Computed values

ordered Hf0.5Zr0.5Ge0.5Si1.5 (C2)
functional: PBEsol
average distance between Zr and its 10 nearest neighbours: 2.821 angstrom